Computed values

## stepped Mo(321) slab with one P-for-Mo substitution in its topmost atomic plane
rev-vdW-DF2 results
height of the phosphorus atom over the uppermost atoms of the pristine surface: -0.04 angstrom
off-center displacement of P: 0.08 angstrom
closest phosphorus–molybdenum contact distance: 2.54 angstrom
Bader charge of the phosphorus atom: -0.89 e
maximum atomic displacement d_max in the host: 0.13 angstrom

## bare TiN(100) vs. amorphous Al2O3 (7.2 OH nm⁻²), initial uptake of MoO2Cl2 after the inhibitor 1,2,4-triazole (100 Pa; a full layer wherever it stays), P_prec = 10 Pa
transition-state theory on optB88-vdW//r²SCAN+rVV10 (no better than guessing on published processes) results
remark: r2SCAN+rVV10 missed its lab check on sticking probabilities; first steps on ideal surfaces, not a film's selectivity; one patch of a glass that a learned potential made; the slab has a lower form; this approach missed its lab check on selectivity
orders of magnitude in uptake-rate ratio, TiN(100) over Al2O3, at 250 °C: -14.3

## B4 ZnO, complex of Zn-site Ag and H at an interstitial site, charge 0, atom: O with 1 H at 0.98 Å and 3 Zn at 2.03 to 2.05 Å, 1.0 Å from the defect
HSE06 ΔSCF on r²SCAN geometries results
remark: such values missed their lab check
O 1s binding energy shift with respect to the pristine bulk: 1.85 eV

## Si2N2O (Cmc21), C on N's site next to interstitial H, charge -1, spin 1/2, about C1 symmetry, nucleus: Si with 1 O at 1.64 Å, 2 N at 1.73 to 1.74 Å and 1 C at 1.77 Å, 2.21 Å from the atom with the most spin
DD-PBE0 on HSE06 geometries results
remark: this charge is never the stable one
N↑ − N↓ in the atom's Voronoi cell: 0.001 electrons

## formation of Zr(OH)3(OOH) and Zr(OH)3(NH2) from H2O2 and Zr(OH)3(NHZr(OH)3) in an aqueous medium, undissociated solutes at 1 mol L⁻¹ in pure water, no explicit solvent molecules
LC-ωPBE-D3(BJ)/SMD//B3LYP-D4 results
remark: checked against only a few measurements
G(products) − G(reactants) at 25 °C: -72.8 kJ/mol

## the reaction SiF3I* → SiF3* + I* on Si-terminated PtSi(011) (axes b < a < c)
rev-vdW-DF2 results
remark: this method missed its lab check
reaction barrier measured from the adsorbed reactant: 0.31 eV
apparent activation energy relative to the gas-phase reactant: -0.03 eV

## clean (0001) surface of ruthenium in comparison with amorphous SiO2 bearing 4.1 OH per square nanometer, initial uptake of (1,3-cyclohexadiene)(p-cymene)ruthenium after the inhibitor acetylacetone (enol) (100 Pa; a layer with a one-molecule gap in each cell wherever it stays), P_prec = 10 Pa
transition-state theory on rev-vdW-DF2//r²SCAN+rVV10 (no better than guessing on published processes) results
remark: this method missed its lab check on sticking probabilities; first steps on ideal surfaces, not a film's selectivity; one patch of a glass that a learned potential made; the limits are for a further step that takes 1 s or no time; the slab has a lower form; this approach missed its lab check on selectivity; uptake on Ru(0001) is rough; uptake on SiO2 may be too low
lower limit of the common logarithm of the Ru(0001)-to-SiO2 uptake-rate ratio at 150 °C: -2.7
lower limit of the common logarithm of the Ru(0001)-to-SiO2 uptake-rate ratio at 250 °C: -2.2
lower limit of the common logarithm of the Ru(0001)-to-SiO2 uptake-rate ratio at 350 °C: -1.8
upper bound for the uptake rate on Ru(0001) relative to that on SiO2, as log10, at 150 °C: 4.0
upper bound for the uptake rate on Ru(0001) relative to that on SiO2, as log10, at 250 °C: 5.8
upper bound for the uptake rate on Ru(0001) relative to that on SiO2, as log10, at 350 °C: 6.3

## bare Cu2O(111) surface, ordered monolayer of the amine C12H27N (R-NH2 → RNH2*, R = dodecyl)
rev-vdW-DF2 results
remark: this kind of calculation missed its lab check; a non-stoichiometric surface may be more stable; at one density or more, not every molecule is bonded to the surface; at one density or more, includes a rearrangement of the surface
most favorable packing density by energy per molecule (3.23 or 4.84): 3.23 molecules/nm²